Calculated properties

Formula; Space group; Functional; Result
ScTe4; P4/mcc; the bands' velocities (r2SCAN, with PBEsol's spin-orbit correction); Drude plasma energy at the r2SCAN level, with any correction for the spin-orbit interaction 2.87 eV
rock-salt HfN; #225; DFT-r2SCAN; "square root of the Fermi-surface average of v_F² 11.36 10⁵ m/s; plasma frequency along the a axis 9.35 eV; unscreened plasma frequency along b 9.35 eV; ω_p (E ∥ c) 9.35 eV"